{"formula": "MnCoO4", "sg": "P21", "xc": "HSE06+D3(BJ)", "remark": "doubtful", "computed band gap [eV]": 2.1}
{"formula": "Ba3Mg2Cu2As4", "sg": "P-3m1", "xc": "r²SCAN", "energy of formation [eV per atom]": -1.0}